We ran PET-MAD-S 1.6 (machine-learned potential) on In3Ga2AsBi4 in R3m and found that its average volume per atom is 33.8 Å³ per atom.
We ran PET-OMat-S (machine-learned potential) on Cd2Sn2P3Sb in C2 (+3% biaxial strain in the (010) plane) and found that its average volume per atom is 29.2 Å³ per atom.
We ran PET-MAD-S 1.6 (machine-learned potential) on Ga3AlAs3N in R3m and found that its average volume per atom is 19.7 Å³ per atom.
We ran BLYP on AgHg2GaSe4 in I-42m and found that its average volume per atom is 30.4 Å³ per atom.
We ran hybrid DFT (HSE06) on MgScCu2 in Fm-3m (-1% biaxial strain in the (111) plane) and found that its average volume per atom is 16.2 Å³ per atom.
When Ba2MgCd3Sb4 in C222 is calculated with MACE-MPA-0 (machine-learned potential), the average volume per atom is 32.1 Å³ per atom.
When Cd2Ga2O5 in R3m is calculated with SevenNet-l3i5 (machine-learned potential), the average volume per atom is 13.2 Å³ per atom.
We ran r²SCAN0 on InCu3S2 in C2/m and found that its average volume per atom is 18.3 Å³ per atom.
We ran PET-OMAD-S (machine-learned potential) on Ta4NbW in C2/m (-0.8% biaxial strain in the (010) plane) and found that its average volume per atom is 17.2 Å³ per atom.
When Hg2ZnSeTe2 in Imm2 (-2.4% uniaxial strain along [100]) is calculated with CAM-B3LYP, the average volume per atom is 30.8 Å³ per atom.
When NaAg4Br5 in I4/mmm (-0.8% biaxial strain in the (001) plane) is calculated with hybrid DFT (HSE06), the average volume per atom is 24.9 Å³ per atom.
When TaTi2InB in P4/mmm is calculated with PET-OMat-S (machine-learned potential), the average volume per atom is 16.5 Å³ per atom.